{"formula": "Ce3Cr2N6", "sg": "I4/mmm", "xc": "r²SCAN", "calculated Eg [eV]": 0.00}
{"formula": "rhombohedral BaO3Ti", "xc": "HSE", "calculated minimum vertical gap between the valence and conduction bands [eV]": 4.33, "calculated fundamental gap including spin–orbit effects [eV]": 3.95, "measured": "BaO3Ti (P4mm): smallest direct gap 3.05 eV (298 K, optical absorption); BaO3Ti (tetragonal, P4mm): band gap 3.3 eV"}
{"formula": "Cu3Te2", "sg": "P4mm", "xc": "r²SCAN", "formation energy [eV per atom]": -0.04}
{"formula": "Fe5Ni2", "sg": "C2/m", "xc": "r²SCAN", "surface energy weighted by Wulff facet area fractions [J m-2]": 2.375, "ECS flatness": 1.01, "equilibrium crystal shape (ECS) elongation": 1.01, "ECS sphericity": 0.96, "formation energy E_f of 5 nm NPs [eV per atom]": 0.190}
{"formula": "IrPSe", "sg": "P2_13", "case": "interstitial He atom", "xc": "r²SCAN", "remark": "in a cell of 12 atoms", "binding energy of an extra helium atom to the host lattice [eV]": -2.45, "relaxation volume Ω_rel of an interstitial helium atom [Å^3]": 5.1}
{"formula": "LiNiO2", "sg": "C2/m", "xc": "r²SCAN+U+rVV10", "highest magnetic moment on any atom [μ_B]": 0.97, "saturation magnetisation μ_0M_s [T]": 0.00, "lowest energy among non-FM spin configurations, referenced to FM [meV per magnetic atom]": -6.4}
{"formula": "GeK2Te5", "sg": "I4/mcm", "xc": "HSE", "calculated minimum vertical gap between the valence and conduction bands [eV]": 0.63, "calculated fundamental gap including spin–orbit effects [eV]": 0.59}
{"formula": "CaNaSc3Te6", "sg": "C2", "xc": "r²SCAN+rVV10", "net spin moment [Bohr magnetons per atom]": 0.00}
{"formula": "CoCuSn2Zr2", "sg": "I-42d", "xc": "r²SCAN", "shear modulus G [GPa]": 75, "E [GPa]": 189}
{"formula": "CN2Zn", "sg": "I-42d", "xc": "r²SCAN", "calculated minimum vertical gap between the valence and conduction bands [eV]": 4.25}
{"formula": "Mg4O16OsTi5", "sg": "P1", "xc": "r²SCAN", "formation energy [eV per atom]": -2.93}
{"formula": "AsV", "sg": "P6_3/mmc", "xc": "r²SCAN+rVV10", "bulk modulus B [GPa]": 112}
{"formula": "La2ZnO4", "sg": "Cmce", "case": "(131) surface", "xc": "r²SCAN", "surface energy σ [J m-2]": 0.97}
{"formula": "CaIr2O9Sr3", "sg": "P2_1/c", "xc": "r²SCAN", "bulk modulus B [GPa]": 146}
{"formula": "chalcopyrite AlLiTe2", "xc": "HSE", "calculated Eg [eV]": 3.13}
{"formula": "Tc2Ti3Zn", "sg": "P4/mmm", "xc": "r²SCAN+rVV10", "equilibrium crystal shape (ECS) elongation": 1, "ECS flatness": 1.252, "surface energy weighted by Wulff facet area fractions [J m-2]": 2.59, "formation energy E_f of 5 nm NPs [eV per atom]": -0.184, "ECS sphericity": 0.95}